Computed values

DFT-r2SCAN predicts that Si: the Si(001) surface with 2 Ge, 1 Sb and 1 Si added, structure 5fcd54 has an energy relative to the initial configuration of -0.05 eV.